DFT results

Formula; Space group; System; Functional; Remark; Result
VW; P4/nmm; (001) surface, 12.2 Å film; HSE06; -; electron work function 4.29 eV
triclinic ZnFePO5; #2; -; LDA; -; maximum site-projected spin moment 3.905 μB
monoclinic Ga4Al3P2As5; #8; -; DD-r²SCANH; -; "calculated widest band gap in the vicinity of the Fermi level 2.301 eV; calculated highest occupied to lowest unoccupied eigenvalue gap 2.301 eV"
tetragonal Ca3ZrPd4; #123; (110) face, t_film = 7.2 Å; MACE-MPA-0 (machine-learned potential); -; E_surf 0.78 J/m²
Ti2Ni3Cu; P-3m1; (11-20) surface, 4.1 Å film; LDA; -; D(E) averaged from about 0.2 eV below to about 0.2 eV above EF 0.954 states/eV per atom
rhombohedral Cs3Rb2CuSb2; #166; neutral point defect Va_Cs (next to 2 Cs, 6 Rb and 6 Sb), 32-atom simulation cell, with respect to the elemental phases; PBEsol+D3; doubtful: it includes the strain energy of another functional's geometry; formation energy 1.39 eV
rhombohedral TlCu2InCl6; #148; point defect Ti_In, substitution level 1/4; GGA-PBEsol; -; "total spin magnetic moment of the cell 1 μB; maximum site-projected spin moment 0.844 μB"
monoclinic ordered In0.375Ga0.125Al0.5As; #6; -; HSE06; -; calculated bandgap energy 1.38 eV
tetragonal KNa2CrO4; #121; (100) face, t_film = 14.4 Å; r²SCAN; -; "mean nearest-neighbour distance 1.964 Å; separation of the film's two opposite outermost atomic planes 13.33 Å; shortest interatomic distance 1.662 Å"
tetragonal GdMnSi; #129; -; PBEsol+DMFT; -; "maximum long-time d-shell magnetic moment in the paramagnetic phase 1.931 μB; largest instantaneous d-shell magnetic moment 2.616 μB"
TiVO4; Pmc21; Bi substituting for V, 1 in 4; r²SCAN+rVV10; doubtful; calculated widest band gap in the vicinity of the Fermi level 1.600 eV
SrAg2GaGe; I4mm; neutral Ag vacancy, 25-atom cell; GGA-PBEsol; -; D(E) averaged from about 0.4 eV below to about 0.4 eV above EF 0.442 states/eV per atom